DFT results

trigonal Hg2CdSbF6 (P-31m, No. 162)
functional: r2SCAN+rVV10, for the best-conducting or the mean polarisation
threshold energy for interband transitions to give ε″ = 1 (most conductive or averaged polarisation): 0.79 eV
lowest plasmon energy (best-conducting or mean polarization): 4.56 eV

hexagonal CaAs (P-62m, No. 189), wavelength: 633, thickness: 10
functional: PBEsol, for the best-conducting or the mean polarisation
threshold energy for interband transitions to give ε″ = 1 (most conductive or averaged polarisation): 1.35 eV